Q: What does r²SCAN give for Li2NbNi5Sb2 (I4/mmm)?
A: The computed VBM–CBM gap is 0.0 eV.